First-principles data

[DFT-r2SCAN] Cu2BaSb2 (space group I4/mmm), Cu_Sb + Sb_Cu antisite pair, charge: 0: formation energy of a close antisite pair = 1.65 eV
[DFT-r2SCAN] BeSiAsP (space group Cc), Be_Si + Si_Be antisite pair, charge: 0: formation energy of a close antisite pair = 1.03 eV
[DFT-r2SCAN] Mg2AsN3 (space group Cmc2_1), As_Mg + Mg_As antisite pair, charge: 0: formation energy of a close antisite pair = 3.71 eV
[DFT-r2SCAN] WNa6P4 (space group P6_3mc), Na_W + W_Na antisite pair, charge: 0: formation energy of a close antisite pair = 4.09 eV
[DFT-r2SCAN] δ-Pd2Al3 (space group P-3m1), Al and Pd on each other's sites, charge: 0: formation energy of a close antisite pair = 1.99 eV
[r2SCAN+U] MnBO3 (space group C2/c), B_Mn + Mn_B antisite pair, charge: 0 (remark: ends as another defect, in which an exchanged atom lies far from the site that it was given): formation energy of a close antisite pair = 3.08 eV
[DFT-r2SCAN] wurtzite-stannite MnCu2SiSe4, Cu_Mn + Mn_Cu antisite pair, charge: 0: formation energy of a close antisite pair = 0.23 eV
[DFT-r2SCAN] Sr3SeF3 (space group R-3), F and Se on each other's sites, charge: 0 (remark: ends as another defect, in which an exchanged atom lies far from the site that it was given): formation energy of a close antisite pair = 1.37 eV